DFT results

## reaction Ru(EtCp)(dmpd)* → Ru(CH3C(CH)CHC(CH2)CH3)(EtCp)* + H* on Ru(0001) precovered with 5.0 H per nm², 1.59 nm² cell, dmpd: 2,4-dimethylpentadienyl
harmonic transition-state theory on r2SCAN+rVV10//rev-vdW-DF2 results
remark: the same calculation in rev-vdW-DF2 missed its lab check on clean surfaces' barriers; the search may have missed a lower arrangement of the layer; may be too fast, as any rise to the separated fragments isn't counted
log10 of the rate constant of the forward reaction in s⁻¹ at 200 °C: 11.3
log10 of the rate constant of the forward reaction in s⁻¹ at 300 °C: 11.6
log10 of the rate constant of the forward reaction in s⁻¹ at 400 °C: 11.9

## NH$_{2}$* dissociation to NH* + H* at the (211) surface of rhodium
harmonic transition-state theory on optB88-vdW//rev-vdW-DF2 results
remark: the same calculation in rev-vdW-DF2 missed its lab check on barriers
log10 of the rate constant of the forward reaction in s⁻¹ at 200 °C: 1.1
log10 of the rate constant of the forward reaction in s⁻¹ at 300 °C: 3.2
log10 of the rate constant of the forward reaction in s⁻¹ at 400 °C: 4.7
log₁₀(k_−1/s⁻¹), reverse step, per site with θ = 1 for each reacting adsorbate, T = 300 °C: 4.4

## dissociation of adsorbed H$_{2}$ into 2 adsorbed H atoms on Ir(111) at an EtCp coverage of 2.5 nm⁻², slab area 1.61 × 10⁻¹⁴ cm² per cell
harmonic transition-state theory on optB88-vdW//rev-vdW-DF2 results
remark: the same calculation in rev-vdW-DF2 missed its lab check on clean surfaces' barriers; it may split as it lands; the saddle is mainly another motion than the bond's breaking
log10 of the rate constant of the forward reaction in s⁻¹ at 200 °C: 7.0
log10 of the rate constant of the forward reaction in s⁻¹ at 300 °C: 7.9
log10 of the rate constant of the forward reaction in s⁻¹ at 400 °C: 8.4

## AlI(a) → Al(a) + I(a) dissociation step on the Mo(110) facet
harmonic transition-state theory on RPBE//rev-vdW-DF2 results
log10 of the rate constant of the forward reaction in s⁻¹ at 200 °C: 12.0
log10 of the rate constant of the forward reaction in s⁻¹ at 300 °C: 12.0
log10 of the rate constant of the forward reaction in s⁻¹ at 400 °C: 12.1
log₁₀(k_−1/s⁻¹), reverse step, per site with θ = 1 for each reacting adsorbate, T = 300 °C: 8.2
log10 of the probability of reaction per surface impingement from the gas at 300 °C: 0.0

## the reaction Al(CH3)2BrCl* → Al(CH3)2Br* + Cl* on Al-terminated γ-TiAl(110)
harmonic transition-state theory on RPBE//rev-vdW-DF2 results
remark: no saddle, as the path falls straight to the products
log10 of the rate constant of the forward reaction in s⁻¹ at 200 °C: 2.2
log10 of the rate constant of the forward reaction in s⁻¹ at 300 °C: 3.9
log10 of the rate constant of the forward reaction in s⁻¹ at 400 °C: 5.1
log₁₀(k_−1/s⁻¹), reverse step, per site with θ = 1 for each reacting adsorbate, T = 300 °C: 5.9

## reaction Cu(dmap)2* → Cu(CH3N(CH3)CH2CH(CH2)O)(dmap)* + H* on Al-terminated θ-CuAl2(001) precovered with 21.9 Cu per nm², 1.83 nm² cell, dmap: 1-dimethylamino-2-propoxide
harmonic transition-state theory on RPBE//rev-vdW-DF2 results
remark: the surface itself rearranges; a bond is so stretched that an adsorbate may be little more than its pieces; the layer has a lower arrangement that the search missed; the barrier may be far too high, as the path may not begin at the reactant's lowest pose; the layer rearranges into a lower form than its reference; the layer is metastable; may be too fast, as any rise to the separated fragments isn't counted
log10 of the rate constant of the forward reaction in s⁻¹ at 200 °C: -5.6
log10 of the rate constant of the forward reaction in s⁻¹ at 300 °C: -2.4
log10 of the rate constant of the forward reaction in s⁻¹ at 400 °C: -0.2

## dissociation of adsorbed AlH$_{2}$(N(CH$_{3}$)$_{2}$) into adsorbed AlH(N(CH$_{3}$)$_{2}$) and an adsorbed H atom on the Al/Co-terminated (110) surface of CoAl
harmonic transition-state theory on rev-vdW-DF2 results
remark: this method missed its lab check on barriers
log10 of the rate constant of the forward reaction in s⁻¹ at 200 °C: 13.0
log10 of the rate constant of the forward reaction in s⁻¹ at 300 °C: 13.1
log10 of the rate constant of the forward reaction in s⁻¹ at 400 °C: 13.1
log₁₀(k_−1/s⁻¹), reverse step, per site with θ = 1 for each reacting adsorbate, T = 300 °C: 11.7
log10 of the probability of reaction per surface impingement from the gas at 300 °C: 0.0

## CH$_{2}$C(O)CHNC* → CH$_{2}$C(CH)O* + CN* on Cu(111)
harmonic transition-state theory on RPBE//rev-vdW-DF2 results
log10 of the rate constant of the forward reaction in s⁻¹ at 200 °C: 2.3
log10 of the rate constant of the forward reaction in s⁻¹ at 300 °C: 4.3
log10 of the rate constant of the forward reaction in s⁻¹ at 400 °C: 5.8
log₁₀(k_−1/s⁻¹), reverse step, per site with θ = 1 for each reacting adsorbate, T = 300 °C: 5.2

## PF$_{3}$(a) → PF$_{2}$(a) + F(a) on the Si-terminated (110) face of Mo$_{3}$Si
harmonic transition-state theory on optB88-vdW//rev-vdW-DF2 results
remark: the same calculation in rev-vdW-DF2 missed its lab check on barriers
log10 of the rate constant of the forward reaction in s⁻¹ at 200 °C: 3.7
log10 of the rate constant of the forward reaction in s⁻¹ at 300 °C: 5.2
log10 of the rate constant of the forward reaction in s⁻¹ at 400 °C: 6.3
log₁₀(k_−1/s⁻¹), reverse step, per site with θ = 1 for each reacting adsorbate, T = 300 °C: 3.6
log10 of the probability of reaction per surface impingement from the gas at 300 °C: -0.1

## the reaction Al(C2H5)3Cl* → Al(C2H5)3* + Cl* on Al/Rh-terminated RhAl(110)
harmonic transition-state theory on r2SCAN+rVV10//rev-vdW-DF2 results
remark: the same calculation in rev-vdW-DF2 missed its lab check on barriers; the barrier may be too low, as DFT didn't follow the whole path
log10 of the rate constant of the forward reaction in s⁻¹ at 200 °C: 9.7
log10 of the rate constant of the forward reaction in s⁻¹ at 300 °C: 10.3
log10 of the rate constant of the forward reaction in s⁻¹ at 400 °C: 10.7
log₁₀(k_−1/s⁻¹), reverse step, per site with θ = 1 for each reacting adsorbate, T = 300 °C: 4.5

## Si$_{2}$H$_{6}$* → 2 SiH$_{3}$* on Si-terminated CoSi$_{2}$(111)
harmonic transition-state theory on optB88-vdW//rev-vdW-DF2 results
remark: the same calculation in rev-vdW-DF2 missed its lab check on barriers; an adsorbed state has a lower form, perhaps behind a barrier
log10 of the rate constant of the forward reaction in s⁻¹ at 200 °C: 2.4
log10 of the rate constant of the forward reaction in s⁻¹ at 300 °C: 4.0
log10 of the rate constant of the forward reaction in s⁻¹ at 400 °C: 5.1

## TaN(10$\bar{1}$1) surface reaction TaNI$_{4}$* → TaNI$_{3}$* + I* (ε phase, N-terminated slab)
harmonic transition-state theory on rev-vdW-DF2 results
remark: this method missed its lab check on barriers
log10 of the rate constant of the forward reaction in s⁻¹ at 200 °C: 12.2
log10 of the rate constant of the forward reaction in s⁻¹ at 300 °C: 12.2
log10 of the rate constant of the forward reaction in s⁻¹ at 400 °C: 12.2
log₁₀(k_−1/s⁻¹), reverse step, per site with θ = 1 for each reacting adsorbate, T = 300 °C: 0.8